Computed values

compound  space group  case  method  remark  result
orthorhombic Ni4Zn3Ge  Fmmm  -  WC  -  DOS near E_F (about ±0.4 eV) 0.483 states/eV per atom
trigonal ordered Ta2.5Nb1.5CN  P3m1  neutral v_N (next to 6 Ta), periodic cell with 48 atoms  DFT (r2SCAN)  -  DOS near E_F (about ±0.4 eV) 0.441 states/eV per atom
MnFe4Co2  Fmm2  Ga substituting for Co (site 2 of 2), 25% Ga  DFT (r2SCAN)  doubtful  DOS near E_F (about ±0.4 eV) 0.663 states/eV per atom; electron spin polarization in an energy window around E_F -34.04 %; total spin moment m_s of the cell 26.29 μB; largest on-site spin moment 3.268 μB
tetragonal Ti3As  I-4  vanadium atom occupying a titanium lattice site (next to 2 As and 10 Ti), substitution level 1/24  DFT (r2SCAN)  -  DOS near E_F (about ±0.4 eV) 0.783 states/eV per atom
rhombohedral Ge6C  R3m  neutral C_i, periodic cell with 42 atoms  DFT (r2SCAN)  -  DOS near E_F (about ±0.4 eV) 0.070 states/eV per atom
hexagonal Zr5In3  P63/mcm  neutral Zr_i, periodic cell with 32 atoms  DFT (PBEsol)  -  DOS near E_F (about ±0.4 eV) 0.987 states/eV per atom
hexagonal La2CrAl3  P63/mmc  -  DFT (PBEsol)  -  DOS near E_F (about ±0.4 eV) 0.711 states/eV per atom; electron spin polarization in an energy window around E_F -14.02 %; shear modulus (VRH average) 48.23 GPa; aggregate Young's modulus Y (VRH) 117.3 GPa; elastic modulus C11 120.4 GPa; elastic modulus C12 28.25 GPa
orthorhombic Co13Ni3  Amm2  neutral v_Ni (next to 10 Co and 2 Ni), periodic cell with 32 atoms  DFT (r2SCAN)  -  DOS near E_F (about ±0.4 eV) 0.816 states/eV per atom; electron spin polarization in an energy window around E_F -68.32 %; total spin moment m_s of the cell 50.44 μB; largest on-site spin moment 1.940 μB
tetragonal Au4In3Sb  I4/mmm  neutral v_Au (next to 5 In and 1 Sb), periodic cell with 32 atoms  DFT (PBEsol)  doubtful  DOS near E_F (about ±0.4 eV) 0.353 states/eV per atom
triclinic Sn2GeTe4  P-1  neutral v_Ge, periodic cell with 35 atoms  r2SCAN+rVV10+SOC  -  DOS near E_F (about ±0.4 eV) 0.391 states/eV per atom
orthorhombic Ba5In2Sn  Fmmm  Sb_Sn, substitution level 1/4  optPBE-vdW  -  DOS near E_F (about ±0.4 eV) 1.093 states/eV per atom
monoclinic Hf2TiN3  P21/m  S_N (next to 5 Hf and 1 Ti), substitution level 1/12  MS-PBEl  -  DOS near E_F (about ±0.4 eV) 0.349 states/eV per atom
Hf2Pt3Se5Te5  Cm  -  DFT (r2SCAN)  -  DOS near E_F (about ±0.4 eV) 0.283 states/eV per atom
tetragonal ordered NbW0.5Mo0.5  P4/mmm  neutral C_i, periodic cell with 32 atoms  r2SCAN+SOC  -  DOS near E_F (about ±0.4 eV) 0.593 states/eV per atom
Hf2AlN  R-3m  -  optB88-vdW  -  DOS near E_F (about ±0.4 eV) 0.348 states/eV per atom
monoclinic Rh6PtGa  C2/m  neutral v_Pt, periodic cell with 32 atoms  hybrid DFT (HSE06)  -  DOS near E_F (about ±0.4 eV) 0.727 states/eV per atom
orthorhombic TiRuBi2O8  Amm2  -  rSCAN  -  DOS near E_F (about ±0.4 eV) 0.375 states/eV per atom
trigonal NbWSiC3  P3m1  neutral Si_W, periodic cell with 24 atoms  r2SCAN-L  -  DOS near E_F (about ±0.4 eV) 0.352 states/eV per atom
rhombohedral CrNbCN  R3m  neutral Nb_Cr, periodic cell with 28 atoms  DFT (PBEsol)  -  DOS near E_F (about ±0.4 eV) 0.390 states/eV per atom; electron spin polarization in an energy window around E_F 3.88 %; total spin moment m_s of the cell 8.944 μB; largest on-site spin moment 1.515 μB
rhombohedral Ta8Ge5  R-3m  Sn_Ge (12-fold site), substitution level 1/10  BEEF-vdW  -  DOS near E_F (about ±0.4 eV) 0.607 states/eV per atom
orthorhombic Sr2Pd3P3  Immm  -  r2SCAN+SOC  -  DOS near E_F (about ±0.4 eV) 0.338 states/eV per atom
monoclinic MgAgSe2O6  C2/m  -  DFT (r2SCAN)  -  DOS near E_F (about ±0.4 eV) 0.213 states/eV per atom
EuAg4In8  C2/m  -  hybrid DFT (HSE06)  -  DOS near E_F (about ±0.4 eV) 0.306 states/eV per atom; electron spin polarization in an energy window around E_F 0.48 %; largest on-site spin moment 7.030 μB
orthorhombic ordered YCu2Ga0.5Al1.5  C222  Zn_Al (4-fold site), substitution level 1/9  DFT (r2SCAN)  -  DOS near E_F (about ±0.4 eV) 0.465 states/eV per atom